Calculated properties

Task: estimate the HSE06 hybrid DFT result for Ag2Zn3F8 (C2/m).
Answer: calculated minimum direct energy gap 3.60 eV and calculated band gap with SOC 3.54 eV

Q: What does r²SCAN+U give for KNaV4O9·2H2O (C2/c)?
A: The 11 component of the elastic stiffness tensor in Voigt notation is 115 GPa, the 12 component of the elastic stiffness tensor in Voigt notation is 20.5 GPa, the 13 component of the elastic stiffness tensor in Voigt notation is 40.1 GPa, the 22 component of the elastic stiffness tensor in Voigt notation is 52.1 GPa, the 23 component of the elastic stiffness tensor in Voigt notation is 34.5 GPa and the 33 component of the elastic stiffness tensor in Voigt notation is 135 GPa.

Q: What does r²SCAN+rVV10 shifted to the HSE06 gap give for CsTlSnBr6 (P312)?
A: The photon energy at which the direct absorption coefficient reaches 1 μm⁻¹ is 2.76 eV, the calculated onset energy in excess of the band gap Eg is 0.18 eV, the photon energy at which the direct absorption coefficient reaches 10 μm⁻¹ is 2.84 eV, the direct absorption coefficient at 589 nm is 0.00 per μm and the photovoltaic efficiency limit of a 0.5 μm film from direct optical transitions is 5.0 %.

Q: What does r2SCAN meta-GGA give for VPt12Zn3 (P4/mmm)?
A: The magnitude of the V spin magnetic moment with spin-orbit coupling is 1.21 μ_B.

Task: estimate the r2SCAN meta-GGA result for Ni3Sb2S2 (C2/m).
Answer: n(Ni 3d) per atom summed over filled states 8.8, Ni 3d-band center vs. EF (occupied states) -2.41 eV, n(Sb 5s) per atom summed over filled states 1.8, Sb 5s-band center vs. EF (occupied states) -9.68 eV, n(Sb 5p) per atom summed over filled states 3.2 and Sb 5p-band center vs. EF (occupied states) -3.90 eV

Q: What does r2SCAN meta-GGA give for cubic magnesium stannide?
A: The B0 is 46 GPa.
In experiments on it, the bulk modulus is 41 GPa.

Task: estimate the r2SCAN meta-GGA result for La2Ru2Sn2C (C2/m).
Answer: B0 89 GPa

Task: estimate the r2SCAN meta-GGA result for Nb2SiC (P6_3/mmc).
Answer: CIE 1976 lightness 80, CIELAB a* 3, CIE b* 6 and C*ab 7

Q: What does r²SCAN+U give for FeMoF5 (C2/c)?
A: The average net Bader charge per Fe atom is 1.62 e, the average net Bader charge per Mo atom is 2.21 e and the average net Bader charge per F atom is -0.77 e.

Q: What does r2SCAN meta-GGA give for SrAu4Al (Cmcm)?
A: The formation energy per atom is -0.50 eV atom⁻¹.

Task: estimate the r²SCAN+rVV10 result for Fr2RbTaPo4 (I-42m).
Answer: closest Ta–Po contact distance 2.71 Å, closest Rb–Po contact distance 3.61 Å and closest Fr–Po contact distance 3.84 Å

Q: What does r²SCAN+rVV10 give for CaYRh (I4mm)?
A: The electronic density of states at the Fermi level N(EF) is 0.46 per eV per atom.

Task: estimate the r²SCAN shifted to the HSE06 gap result for Gd2Te4SO14 (P-1).
Answer: photon energy at which the direct absorption coefficient reaches 1 μm⁻¹ 4.96 eV, calculated onset energy in excess of the band gap Eg 0.08 eV, photon energy at which the direct absorption coefficient reaches 10 μm⁻¹ 5.21 eV, direct absorption coefficient at 589 nm 0.00 per μm and photovoltaic efficiency limit of a 0.5 μm film from direct optical transitions 0.0 %

Task: estimate the r²SCAN+rVV10 result for K4Ce3InSe8 (R-3m).
Answer: ħω_p 0.90 eV, rms band velocity at the Fermi level 1.50 ×10⁵ m/s, ρλ 229 ×10⁻¹⁶ Ω m², plasma frequency along the direction where it is lowest 0.37 eV, Drude plasma energy (maximum over directions) 1.07 eV and ρλ along the most favorable axis 163 ×10⁻¹⁶ Ω m²

Task: estimate the r2SCAN meta-GGA result for C14 ZrAl2 (P63/mmc).
Answer: electronic density of states at the Fermi level N(EF) 0.30 per eV per atom

Task: estimate the r2SCAN meta-GGA result for Ba4Pd4In (P4_2/n).
Answer: Ba 5d contribution to N(EF) in states per eV per Ba atom 0.65, Pd 4d contribution to N(EF) in states per eV per Pd atom 0.15, In 5s contribution to N(EF) in states per eV per In atom 0.10 and In 5p contribution to N(EF) in states per eV per In atom 0.76